crystal & case & theory & remark & number of electrons donated to the metal gate by the defect, Bader partitioning & shortest bond length of the H atom, to Mo [Å] & Bader partial charge of H [e] \\
\hline
H_O substitutional defect in an Mo(110)/amorphous Al2O3/Mo(110) metal-insulator-metal stack & 0.9 Å from the electrode's outer plane at interface 1, at a site bonded to 1 Al + 3 Mo, 8.9×10¹³ per cm² & r2SCAN & one site in one model; the defect moves or rebonds away from this site & 0.46 & 1.87 & -0.53 \\